Calculated properties

AlAsS3 [C2/m]
functional: r2SCAN + spin-orbit coupling
remark: The undoped crystal's own electrons and holes change the coefficient by 10 μV/K or more up to 10¹⁸ per cm³ at 900 K, and the second set's often at heavier doping and lower temperature too. Those values hang on the gap, and on giving electrons and holes the same relaxation time. r2SCAN usually makes a gap too narrow. HSE06 gives these bands a gap of 1.98 eV
undoped conductivity over relaxation time (best conducting, 900 K): 0.011 ×10¹⁸ per Ω m s
undoped conductivity over relaxation time (second, 900 K): 0.00095 ×10¹⁸ per Ω m s
undoped conductivity over relaxation time (third, 900 K): 0.00037 ×10¹⁸ per Ω m s